Computed values

low-density amorphous InGaZnO4 (5.24 g/cm³), O atom (bonded to 2 In and 2 Zn; 3.75 Å from the defect) at an O vacancy (charge 0; the missing O was bonded to 1 In, 1 Ga and 2 Zn; nearest metals Ga at 1.5 Å, In at 1.9 Å, Zn at 2.4 Å, Zn at 2.5 Å and Zn at 3.6 Å); r²SCAN (remark: such values missed their lab check; a learned potential made the glass); C_Q(¹⁷O): -1.61 MHz; η (EFG): 0.89
amorphous oxide with a metal composition of In:Ga:Zn = 1:1:4, O atom (bonded to 1 In and 3 Zn; 3.30 Å from the defect) at an O vacancy holding one H (charge +1; as H on metal; the missing O was bonded to 1 In, 1 Ga and 1 Zn; nearest metals In at 1.8 Å, Zn at 2.5 Å, Ga at 2.6 Å, In at 3.2 Å and Zn at 3.4 Å); HSE06 on r2SCAN geometries (remark: such values missed their lab check; a learned potential made the glass; the sign means little, as η is near 1); C_Q(¹⁷O): 1.35 MHz
amorphous oxide with a metal composition of In:Ga:Zn = 2:1:1, O atom (bonded to 3 In; 3.07 Å from the defect) at an O vacancy (charge 0; the missing O was bonded to 3 In and 1 Ga; nearest metals In at 1.8 Å, Ga at 1.9 Å, In at 2.6 Å, In at 3.4 Å and In at 3.6 Å); LAK on r2SCAN geometries (remark: such values missed their lab check; a learned potential made the glass); C_Q(¹⁷O): 4.50 MHz
am-Ga2O3, O atom (bonded to 3 Ga at 1.88 to 1.99 Å), quenched structure 1, no defects; LAK on r2SCAN geometries (remark: such values missed their lab check; a learned potential made the glass); C_Q(¹⁷O): -3.08 MHz